Simulation summary

Q: What does DFT (PBEsol) give for adsorbed H* on the (110) facet of RuAl in No. 221 (step-site H bonded to 1 edge Ru, non-reconstructed (5 4 1̄) slab, steps ∥ [11̄1], 10.9 Å terraces, 10.3 Å of step per adsorbate) (remark: not checked against measurements; on a coarse k-mesh; may be a saddle)?
A: The energy above its best site at the step (the lower of its 2 distinct values) is 0.15 eV and the energy above its best site at the step (the higher of its 2 distinct values) is 0.21 eV.